DFT results

scheelite-type barium tungsten oxide [I4_1/a] (element: O, hole: whole) was studied in r2SCAN, with a whole hole, where its O K-edge E0 (first inflection, FCH) equals 531.8 eV, its position of the first O K-edge XANES peak (full core hole) equals 532.2 eV, its O K-edge XANES first-peak cross section (full core hole) equals 1.495 Mb and its energy of the strongest O K-edge peak (full core hole) equals 532.2 eV.
orthorhombic perovskite yttrium orthoscandate (element: O, hole: whole) was studied in r2SCAN, with a whole hole, where its O K-edge E0 (first inflection, FCH) equals 532.0 eV, its position of the first O K-edge XANES peak (full core hole) equals 532.7 eV, its O K-edge XANES first-peak cross section (full core hole) equals 1.019 Mb and its energy of the strongest O K-edge peak (full core hole) equals 535.6 eV.